DFT results

crystal & space group & system & functional & work function [eV] & experiment \\
\hline
NbN & I41md & (101) surface, ending in N over Nb & r²SCAN & 4.65 & NbN (phase not stated): work function 3.92 eV \\
orthorhombic SnMnSb$_2$O$_8$(001) surface & Cmmm, orthorhombic & a half-occupied layer of MnO$_2$ termination above SbO$_2$ & r²SCAN & 5.44 & - \\
orthorhombic FeNbP(210) surface & Pnma, orthorhombic & P termination above Nb & r²SCAN & 4.35 & - \\
tetragonal Ga$_2$Cu$_4$TiSc(100) surface & P4/mmm, tetragonal & ScCu$_2$Ga termination above TiCu$_2$Ga & r²SCAN & 4.04 & - \\
L12 Ni$_3$Mn(100) surface & Pm$\bar{3}$m, cubic & 2 Ni termination above MnNi & r²SCAN & 4.60 & - \\
SrMn7O12 & Im-3 & (100) surface, ending in 4 O over 4 Mn & r²SCAN & 5.87 & - \\
tetragonal In$_4$PtRh(001) surface & P4/mmm, tetragonal & 2 In termination above Rh & r²SCAN & 3.78 & - \\
orthorhombic Al$_5$Cu$_5$Ca$_2$(010) surface & Pmmm, orthorhombic & CaCu$_2$Al termination above 2 Al & r²SCAN & 3.31 & - \\
Chevrel-phase Mo$_6$LaSe$_8$(11$\bar{2}$0) surface & - & a half-occupied layer of Se termination above a half-occupied layer of Se and Mo & r²SCAN & 5.12 & - \\
CaNiZnSi2 & I-4m2 & (101) surface, ending in Ca over Ni & r²SCAN & 2.14 & - \\
orthorhombic Co$_6$MgAsP$_3$(001) surface & Amm2, orthorhombic & 2 Co termination above P & r²SCAN & 4.64 & - \\
tetragonal In$_4$Au$_3$La(001) surface & P4/mmm, tetragonal & Au termination above 2 In & r²SCAN & 4.56 & - \\
In3GaN4 & Cm & (001) surface, ending in half a plane of In over In and N & r²SCAN & 4.56 & - \\
monoclinic Cr$_4$La$_3$SrO$_{12}$(110) surface & Cm, monoclinic & 2 O termination above O and La$_2$Cr$_2$ & r²SCAN & 4.92 & - \\
monoclinic Cu$_2$LuO$_4$(11$\bar{1}$) surface & C2/c, monoclinic & O termination above O and 3 Cu & r²SCAN & 6.53 & - \\
orthorhombic FeScB$_4$(010) surface & Pbam, orthorhombic & B termination above B and Sc & r²SCAN & 4.70 & - \\